interstitial Li in amorphous SiOCN containing 11% H, charge state +1, averaged over the lowest-energy site in each cell by DFT-r2SCAN (remark: this method missed its lab check; the glass is a bond-switching model) → shortest interatomic distance from Li 2.01 angstrom
extra lithium atom in a borosilicate glass with four B to 15 Si atoms, charge state +1, averaged over the lowest-energy site in each cell by DFT-r2SCAN (remark: this method missed its lab check; the glass is a bond-switching model) → shortest interatomic distance from Li 1.94 angstrom